{"formula": "Eu₂AmTaO₆", "sg": "P2₁/c", "xc": "r²SCAN", "ΔEf [eV atom⁻¹]": -3.26}